Simulation summary

crystal  symmetry  system  method  result
TlAs2O6  P-31m, trigonal  T = 300 K  DFT (r2SCAN)  lattice contribution to the thermal conductivity along a within one grain of size 100 nm 6.9 W m⁻¹ K⁻¹; lattice thermal conductivity along the b axis within a single 100 nm grain 6.9 W m⁻¹ K⁻¹; c-axis lattice thermal conductivity of a single 100 nm grain 0.56 W m⁻¹ K⁻¹
CuCr3O8  C2/m, monoclinic  T = 300 K  r²SCAN+U  median phonon MFP for thermal transport 9.7 nm; v_median of heat-carrying phonons 3.0 km s⁻¹; thermal-conductivity-weighted median phonon lifetime 3.1 ps
Ti3Ni20B6  Fm-3m, cubic  -  DFT (r2SCAN)  maximum phonon energy 71 meV
CsKC4N6  C2/c  -  DFT (r2SCAN)  ω_max 2280 cm-1; frequency of the uppermost LO branch as q → 0 2280 cm-1; DOS-weighted average phonon frequency ω_av 565 cm-1; Debye temperature from the mean lattice vibrational frequency 1084 K; largest gap in the phonon spectrum 806 cm-1; phonon zero-point energy E_ZP 105.1 meV per atom